Calculated properties

1. gas-phase dissociative electron attachment e⁻ + Ru(CO)(tBu-dad) → Ru(tBu-dad)⁻ + CO, tBu-dad: 1,4-di-tert-butyl-1,4-diazabutadiene: r²SCAN-D4//ωB97X-D3(BJ) (remark: not checked against measurements; a ground state's spin is unsure) thermochemical threshold energy at 0 K 2.15 eV
2. Si-O bond breaking by the HF/H3O⁺ pair in the water-solvated Si(OSiH3)2(CH3)-OSiH3 cluster model of a low-dielectric-constant organosilicate, associative reaction path, 1 M etchant as a preformed complex, 3 added explicit waters: DLPNO-CCSD(T)/CBS//B3LYP-D4 plus ωB97M-V/SMD solvation (remark: this method missed its lab check) Gibbs energy barrier at 25 °C (largest rise from the reactants or any minimum reached first) 95.8 kJ/mol, log10 of the Eyring rate per bond in s⁻¹ (25 °C, 1 mol/L of preassociated etchant) -4.0
3. Sc on S's site in free-standing monolayer 2H-MoS2: HSE06 (remark: the spin is unsure; such sites, shapes and spins missed their lab check) net spin moment (charge +1) 2 μB
4. N2H4* → NH2NH* + H* on Mo(321) precovered with 1.2 C6H6/nm², slab cell with a surface area of 1.67 nm²: r²SCAN+rVV10//rev-vdW-DF2 (remark: the same calculation in rev-vdW-DF2 missed its lab check on clean surfaces' barriers; the clean surface's cell may differ in width) energy of the transition state less that on the clean surface, both relative to the gas 0.09 eV
5. zinc(II) oxide (ZnO), Fe at an interstitial site (Fe_{i}), lowest-energy structure on the migration pathway: r2SCAN (remark: a rival form or path lies close; the supercell may bias an open shell's anisotropy; not checked against measurements) lowest principal value of the elastic dipole (positive if it expands the crystal) (charge +2, Fermi level at the valence band top) 13.5 eV, middle principal value of the elastic dipole (positive if it expands the crystal) (charge +2, Fermi level at the valence band top) 16.4 eV, highest principal value of the elastic dipole (positive if it expands the crystal) (charge +2, Fermi level at the valence band top) 16.9 eV
6. the gas-phase protolysis Ta(OH)3Br2 + H2O → Ta(OH)4Br + HBr: CCSD(T)//ωB97X-D3(BJ) (remark: the same calculation in ωB97M-V missed its lab check on activation energies; its basis overbinds saddles with such heavy atoms, so the barrier is probably too low) transition-state enthalpy at 298 K (relative to the separated reactants, singlet path, step 1 of 2) -11.4 kJ/mol
7. adsorbed AlH2I on θ-CuAl2(101) with mixed Al/Cu termination: r²SCAN+rVV10//rev-vdW-DF2 (remark: the same calculation in rev-vdW-DF2 missed its lab check on binding energies) harmonic free energy of adsorption at 10 Pa (200 °C) -0.49 eV, harmonic free energy of adsorption at 10 Pa (300 °C) -0.22 eV, harmonic free energy of adsorption at 10 Pa (400 °C) 0.04 eV
8. gaseous Si(NMe2)2(OiPr), name: bis(dimethylamido)(isopropoxo)silicon: binary-encounter-Bethe (BEB) theory on G0W0 levels//ωB97X-D3(BJ) (remark: not checked against measurements) electron energy at the peak of the ionization cross section 74 eV
9. amorphous gallium-zinc oxide (5:1 Ga:Zn), O atom (bonded to 3 Ga; 3.09 Å from the defect) at an O vacancy holding one H (charge +1; as H on metal; the missing O was bonded to 3 Ga; nearest metals Ga at 1.7 Å, Ga at 1.8 Å, Ga at 2.6 Å, Ga at 3.3 Å and Ga at 3.4 Å): r2SCAN (remark: not checked against measurements; a learned potential made the glass; includes a lasting rearrangement of the glass; without the cell's charged background, about 0.2 eV higher per unit of positive charge; with the core hole its sign may differ) initial-state O 1s binding-energy shift (relative to its element's mean in the defect-free film) 0.12 eV, initial-state O 1s binding-energy shift (relative to the same atom without the defect) 0.22 eV
10. elemental silicon (Si) (Fd-3m), substitutional Cd on the Si site at the interstitial-type Frank partial dislocation, Burgers vector 1/3⟨111⟩, line along ⟨110⟩, fault plane (111), core structure: 5/7 ring, with every atom fourfold, one defect per 15.4 Å of line: r2SCAN (remark: this method missed its lab check) binding energy to the dislocation (positive if they attract, Fermi level at mid-gap, charge 0 at the core and -1 in the bulk) 2.32 eV, binding energy to the dislocation (positive if they attract, charge 0) 2.41 eV
11. amorphous indium gallium zinc oxide with an atomic ratio of In:Ga:Zn = 10:1:1, O vacancy (charge +1; the missing O was bonded to 2 In and 1 Ga; nearest metals In at 1.8 Å, In at 2.2 Å, Ga at 2.8 Å, In at 3.2 Å and In at 3.5 Å): LAK on r²SCAN geometries (remark: not checked against measurements; a learned potential made the glass; it may ionize in a larger cell; this form is never the stable one in HSE06) standard deviation of the whole ESR pattern from In, Ga and H hyperfine splittings 467.7 mT, standard deviation of the whole ESR pattern from In, Ga and H hyperfine splittings (without the nucleus that adds most) 15.5 mT, participation ratio of the spin (as a share of a cell of about 180 atoms) 0.032
12. m-HfO2(-111) bearing 2.3 nm⁻² terminal and 2.3 nm⁻² bridging OH, then with Cl substituted for OH at 3.1 nm⁻², recoil ejection of HfCl2 from the surface, outward-normal kick to the whole HfCl2 group incl. shared ligands, 5 Hf-O and 3 Cl-Hf bonds to the surface, Hf 1.83 Å below the highest atom, 1.31 nm² cell, 0 K, one trajectory, 18.42 eV recoil: r²SCAN molecular dynamics angle of its flight from the normal (as the HfCl2O comes clear) 52 degrees, kinetic energy of its lateral motion (as the HfCl2O comes clear) 1.21 eV, kinetic energy of its rotation and vibration (as the HfCl2O comes clear) 0.68 eV, kinetic energy of the slab (as the HfCl2O comes clear) 2.44 eV, largest displacement in the slab (as the HfCl2O comes clear) 0.85 Å
13. α-cristobalite SiO2(101) surface with 4.9 single silanol groups per nm², C atom (in C6H16NSi; bonded to 2 H, N and C; one of 2 alike) of the adsorbed product of the step O-H* + SiMe3(NEt2) → O-SiMe2(NEt2)* + CH4, adsorbed at a surface density of 0.61 × 10¹⁴ per cm²: PBEsol ΔSCF on r²SCAN+rVV10 geometries (remark: not checked against measurements; the product may have lower forms) core-level C 1s binding-energy shift (relative to C bonded to 2 H, N and C in gaseous SiMe3(NEt2)) 0.00 eV
14. amorphous indium gallium zinc oxide with an atomic ratio of In:Ga:Zn = 2:1:1, In atom (bonded to 4 O and 1 H; to 6 O without the defect; 1.82 Å from the defect) at an O vacancy with one H 3.4 Å away (charge -1; as H on metal; the missing O was bonded to 3 In and 1 Zn; the metals nearest to the vacant site are Ga at 1.6 Å, In at 1.7 Å, In at 2.4 Å, Zn at 3.0 Å and In at 3.6 Å): r2SCAN (remark: not checked against measurements; a learned potential made the glass; metals trap two of the electrons, and in HSE06 such forms are almost never as stable as charge +1; without the cell's charged background, about 0.2 eV higher per unit of positive charge; with the core hole its sign may differ) initial-state In 1s binding-energy shift (relative to its element's mean in the defect-free film) 0.19 eV, initial-state In 1s binding-energy shift (relative to the same atom without the defect) 0.23 eV
15. amorphous indium gallium zinc oxide with an atomic ratio of In:Ga:Zn = 2:3:1, Ga atom (bonded to 6 O at 1.92 to 2.09 Å), quenched sample no. 4, free of defects: r²SCAN with semicore states (remark: such values missed their lab check; a learned potential made the glass) quadrupole coupling C_Q of ⁷¹Ga -12.0 MHz
16. interfacial Ti replacing Sc in the CSL-matched Al3Sc/3C-SiC (111)/(111) interface with Si-terminated 3C-SiC, lowest-energy site, one solute atom per 1.16 nm², 4:13 surface unit cell match, twist angle 13.9°, SiC strain 4.1% and 4.1%: r2SCAN (remark: an idealized interface, with no sites tried inside the SiC) shortest Ti-Al distance from the solute 2.67 Å, shortest Ti-Si distance from the solute 2.67 Å, Bader charge of the Ti solute 0.91 e, Hirshfeld magnetic moment of the Ti solute 0.00 μB, Voronoi volume of the Ti solute 15.8 Å³